Computed values

Ca2TeSe (P4mm), P4mm order with 50% unlike pairs by hybrid DFT (HSE06) (remark: doubtful: it includes the strain energy of another functional's geometry) → energy relative to the ordered P4/nmm structure 9.226 meV atom⁻¹